monoclinic HfO2, Mg_{Hf}-Y_{Hf} complex, charge 0, spin 1/2, about C1 symmetry, nucleus: Hf with 7 O at 2.09 to 2.26 Å, 3.1 Å from the atom with the most spin; PBEsol on HSE06 geometries; net unpaired spin inside the atomic Voronoi polyhedron -0.004 electrons
3C-SiC [F-43m], Rh_{Si}, 3C polytype, charge 0, spin 1/2, about C3v symmetry, nucleus: C with 3 Si at 1.87 to 1.89 Å and 1 Rh at 1.99 Å, 1.99 Å from the atom with the most spin, mean of 3 alike; r2SCAN on HSE06 geometries; net unpaired spin inside the atomic Voronoi polyhedron 0.032 electrons